Formula	System	Method	Remark	Zr 3d5/2 BE (vs. E_vac of the adsorbate-free surface, one-point calibration to experiment) [eV]
hydroxylated monoclinic ZrO2(-111), with 4.5 bridging OH per nm²	surface Zr atom (bonded to 6 O, and to O of the adsorbate; 1.5 Å below the adsorbate-free surface's top heavy atom) beside intact adsorbed BuPO3H2, coverage 0.75 per nm²	r²SCAN ΔSCF on r²SCAN+rVV10 geometries	its lab check passed, but had no case like this; its calibration, in a metal, may not carry over; at best metastable, as a reacted form is lower; less sure for a transition metal in a compound	185.99